DFT results

compound & symmetry & system & functional & remark & nuclear quadrupole coupling constant (NQCC) of gallium-69 [MHz] & ∫(ρ↑ − ρ↓) dV over the atom's Voronoi cell [electrons] \\
\hline
wurtzite GaN & P63mc & W(Ga) defect, charge +2, spin 1/2, about Cs symmetry, nucleus: Ga with 4 N at 1.92 to 2.03 Å, 3.27 Å from the atom with the most spin, mean of 2 alike & DD-PBE0 on HSE06 geometries & - & 28.8 & 0.007 \\
β-Ga2O3 & C2/m & Ti on Ga's site next to interstitial O, charge 0, spin 1/2, on the Ga site with 6 O at a mean 2.00 Å, about C1 symmetry, nucleus: Ga with 6 O at 1.88 to 2.14 Å, 3.35 Å from the atom with the most spin & r2SCAN on HSE06 geometries & this charge is never the stable one & -19.6 & -0.001 \\